[PBEsol ΔSCF on r²SCAN+rVV10 geometries] aminated m-HfO2(001) with 3.8 bridging NH2/nm² and 3.8 bridging OH/nm², C atom (in C4F5; bonded to 2 C and F) of reacted hexafluorobutadiene (split into C4F5 (on O) and F (on Hf)), surface coverage 0.95 nm⁻² (remark: its lab check passed, but had no case like this; the surface is metastable, as it has a lower form; other products may be lower): C 1s BE (vs. E_vac of the adsorbate-free surface, one-point calibration to experiment) = 291.76 eV
[HSE06 ΔSCF on r²SCAN+rVV10 geometries] α-cristobalite SiO2(101) surface with 4.9 single silanol groups per nm², C atom (in C3H9O4Si; bonded to 2 H, O and C) of the adsorbed product of the step O-SiHMe(OEt)* + O3 → O-SiH(OEt)(OOOMe)* (earlier: SiHMe(OEt)2 binds at O-H and loses OEt as EtOH), surface coverage 0.61 nm⁻² (remark: its lab check passed, but had no case like this; the product may have lower forms): C 1s BE (vs. E_vac of the adsorbate-free surface, one-point calibration to experiment) = 292.38 eV
[HSE06 ΔSCF on r²SCAN+rVV10 geometries] clean Si(100)-p(2×2) with buckled dimers, C atom (bonded to 3 H and N; one of 4 alike) of intact adsorbed Zr(NEtMe)4, surface coverage 0.42 nm⁻² (remark: its lab check passed, but had no case like this; partly dissociated, with a bond stretched by over 18%): C 1s BE (vs. E_vac of the adsorbate-free surface, one-point calibration to experiment) = 290.85 eV
[r²SCAN ΔSCF on r²SCAN+rVV10 geometries] bare W(110), C atom (bonded to 2 H, C and Al, and to W of the surface; C-C 1.53 Å, C-Al 1.99 Å, C-surface W 2.77 Å; one of 2 alike) of intact adsorbed AlEt3, coverage 0.88 per nm² (remark: its lab check passed, but had no case like this; at best metastable, as a reacted form is lower): C 1s binding energy (referenced to the Fermi level, calibrated to one measured line) = 283.52 eV
[r²SCAN ΔSCF on r²SCAN+rVV10 geometries] (0001) face of beta-Si3N4 bearing 6.0 OH and 6.0 NH species per square nanometre, C atom (bonded to H, O and 2 C) of intact adsorbed AlMe2(OiPr), surface coverage 0.67 nm⁻² (remark: its lab check passed, but had no case like this; the surface is metastable, as it has a lower form): C 1s BE (vs. E_vac of the adsorbate-free surface, one-point calibration to experiment) = 291.71 eV